DFT results

HISS gives rhodium incorporated on the aluminum sublattice (Rh$_{Al}$) in corundum (Al$_{2}$O$_{3}$) (μ$_{tot}$(q = +2) = 2 μB, μ$_{tot}$(q = +1) = 1 μB) (remark: such values missed their lab check) a PL band width W(0 K) for electron capture by the +2 state of 0.72 eV. HSE06 gives niobium incorporated on the hafnium sublattice neighboring an oxygen vacancy (Nb$_{Hf}$–V$_{O}$) in monoclinic HfO$_{2}$ (O site type: 4 × Hf at mean 2.20 Å, spin polarization 0 μB at q = +1 and 1 μB at q = 0) (remark: such values missed their lab check) a PL band width W(0 K) for electron capture by the +1 state of 0.49 eV. DD-r²SCAN gives a nitrogen vacancy (V$_{N}$) in beta-Si$_{3}$N$_{4}$ in P6$_{3}$/m (N site type: 3 × Si at mean 1.73 Å, spin polarization 0 μB at q = +1 and 1 μB at q = 0) (remark: such values missed their lab check) an emission FWHM at 0 K for hole capture in charge state 0 of 0.55 eV. HISS predicts that substitutional selenium (Se$_{Si}$) in diamond cubic Si (μ$_{tot}$(q = +2) = 0 μB, μ$_{tot}$(q = +1) = 1 μB) (remark: such values missed their lab check) has a PL band width W(0 K) for electron capture by the +2 state of 0.08 eV and an emission FWHM at 0 K for hole capture in charge state +1 of 0.08 eV. DD-r²SCAN predicts that nickel incorporated on the gallium sublattice (Ni$_{Ga}$) in alpha-GaN (μ$_{tot}$(q = 0) = 3 μB, μ$_{tot}$(q = -1) = 2 μB) (remark: such values missed their lab check) has a PL band width W(0 K) for electron capture by the 0 state of 0.46 eV and an emission FWHM at 0 K for hole capture in charge state -1 of 0.44 eV. HISS predicts that platinum incorporated on the silicon sublattice (Pt$_{Si}$) in 4H-SiC (Si_h site, net magnetic moment 1 μB when the charge is +1 and 2 μB when it is 0) (remark: the spin is unsure; such values missed their lab check) has a PL band width W(0 K) for electron capture by the +1 state of 0.36 eV and an emission FWHM at 0 K for hole capture in charge state 0 of 0.35 eV. DD-r²SCAN gives nickel incorporated on the silicon sublattice (Ni$_{Si}$) in zinc blende SiGe in F$\bar{4}$3m (ordered-alloy cell, N↑ − N↓ equivalent to 1 μB with defect charge +1 and 2 μB with defect charge 0) (remark: the same atoms are lower as another defect; the spin is unsure; such values missed their lab check) a PL band width W(0 K) for electron capture by the +1 state of 0.07 eV. HISS predicts that Os on Si's site in alpha-quartz SiO2 in P3221 (net spin 1 μB at charge +1 and 0 μB at charge 0) (remark: the spin is unsure; such values missed their lab check) has a PL band width W(0 K) for electron capture by the +1 state of 0.57 eV and an emission FWHM at 0 K for hole capture in charge state 0 of 0.59 eV. HSE06 predicts that gold incorporated on the indium sublattice (Au$_{In}$) in zinc blende InP in F$\bar{4}$3m (μ$_{tot}$(q = 0) = 2 μB, μ$_{tot}$(q = -1) = 1 μB) (remark: the spin is unsure; such values missed their lab check) has a PL band width W(0 K) for electron capture by the 0 state of 0.11 eV and an emission FWHM at 0 K for hole capture in charge state -1 of 0.11 eV. HISS gives tungsten incorporated on the zirconium sublattice (W$_{Zr}$) in monoclinic ZrO$_{2}$ (μ$_{tot}$(q = +2) = 0 μB, μ$_{tot}$(q = +1) = 1 μB) (remark: such values missed their lab check) a PL band width W(0 K) for electron capture by the +2 state of 0.61 eV. DD-r²SCAN gives carbon incorporated on the nitrogen sublattice (C$_{N}$) in wurtzite AlN (μ$_{tot}$(q = +3) = 0 μB, μ$_{tot}$(q = +2) = 1 μB) (remark: one charge is never the lowest (negative U); a lower electronic state was found; the spin is unsure; such values missed their lab check) a PL band width W(0 K) for electron capture by the +3 state of 0.65 eV.